Computed values

CoNi3Cu2 (P4mm); EAM (force field); bulk modulus 158 GPa